Calculated properties

Task: estimate the rev-vdW-DF2 result for W2MoSe6 (No. 187) ((0001) plane strained biaxially by -1.5%).
Answer: mean electron mass 0.52 m_e

Task: estimate the MS1 result for MgLi2SnS4 (No. 121).
Answer: mean electron mass 0.40 m_e

Q: What does PBEsol+D3 give for Ag2AsOF5 (No. 44)?
A: The mean electron mass is 0.54 m_e.

Q: What does PBEsol give for K5HCl4 (R-3m)?
A: The mean electron mass is 0.46 m_e.

Q: What does GLLB-SC give for Mg2CdI6 (C2/m) (at 8 GPa)?
A: The mean electron mass is 0.52 m_e.

Q: What does r2SCAN give for YSc3In2N6 (No. 38) ((001) plane strained biaxially by -1.2%) (remark: doubtful)?
A: The mean electron mass is 0.41 m_e.

Task: estimate the LDA result for Cd3Be2Te5 (Imm2).
Answer: mean electron mass 0.10 m_e

Task: estimate the TASK result for PdSBr (No. 12) (remark: doubtful).
Answer: mean electron mass 0.75 m_e

Q: What does r2SCAN give for KGaGeO4 (No. 82) (-3% strain along the [110] axis, no transverse cell relaxation)?
A: The mean electron mass is 0.52 m_e.

Q: What does HSE06 give for In2S3 (No. 167) ([11-20]–[1-100] shear strain: +1.8%)?
A: The mean electron mass is 0.11 m_e.

Q: What does r2SCAN give for HfSn2PtS8 (P3m1)?
A: The mean electron mass is 0.59 m_e.

Q: What does rVV10 give for CO2 (No. 15) (P = 6 GPa)?
A: The mean electron mass is 0.69 m_e.

Q: What does LDA give for C16H10ZnN4S4 (No. 5)?
A: The mean electron mass is 2.86 m_e.

Task: estimate the PBEsol result for ordered Cd0.75Hg0.25Te (No. 42) (+1.5% [110] uniaxial strain) (remark: doubtful: it relaxed to a cell whose proportions differ from the given one's by over 8%).
Answer: mean electron mass 0.02 m_e

Q: What does rVV10 give for triclinic tetrathiafulvalene (C6H4S4) (P = 1.5 GPa) (remark: doubtful)?
A: The mean electron mass is 2.67 m_e.

Q: What does PBEsol give for Na2LaYS4 (No. 10) (remark: doubtful)?
A: The mean electron mass is 0.57 m_e.

Q: What does SCAN give for CrFCl2 (Immm) (remark: doubtful)?
A: The mean electron mass is 1.25 m_e.

Q: What does PBEsol give for GeAt2 (No. 186)?
A: The mean electron mass is 0.16 m_e.

Task: estimate the r²SCAN+D3(BJ) result for C8H6Te2 (No. 14) (P = 2 GPa) (remark: doubtful).
Answer: mean electron mass 1.47 m_e

Q: What does LDA give for MgCs2SiTeSe3 (Cm) (remark: doubtful)?
A: The mean electron mass is 0.57 m_e.

Task: estimate the TASK result for Nb3TeCl7 (No. 156).
Answer: mean electron mass 2.19 m_e

Task: estimate the vdW-DF-cx result for Y4S3O4 (No. 38) (P = 3 GPa).
Answer: mean electron mass 0.37 m_e

Q: What does HSEsol give for C2H4N4 (No. 14)?
A: The mean electron mass is 0.97 m_e.

Task: estimate the LDA result for BiSeI (P21/m) (-1% biaxial strain in the (100) plane).
Answer: mean electron mass 0.22 m_e

Task: estimate the rVV10 result for C10H10O4Te2 (No. 2) (remark: doubtful).
Answer: mean electron mass 1.58 m_e

Q: What does rev-vdW-DF2 give for MgCu2SiSe4 (I-42m)?
A: The mean electron mass is 0.11 m_e.

Task: estimate the r2SCAN result for YLu2TaO7 (Cmcm) (on the lattice of LaLu2TaO7) (remark: doubtful).
Answer: mean electron mass 1.15 m_e

Q: What does PBEsol give for B2SbAs (No. 8) (+1% [100] uniaxial strain)?
A: The mean electron mass is 0.29 m_e.

Q: What does r2SCAN give for CdPb4Te2Se3 (No. 8)?
A: The mean electron mass is 0.23 m_e.

Q: What does PBEsol+D3(BJ) give for BaSrSbCl (R3m)?
A: The mean electron mass is 0.36 m_e.

Task: estimate the PBEsol result for Mg2HgSe2Te (No. 8).
Answer: mean electron mass 0.12 m_e

Q: What does r²SCAN+D3(BJ) give for C6H6O4 (P21) (at 4 GPa)?
A: The mean electron mass is 1.79 m_e.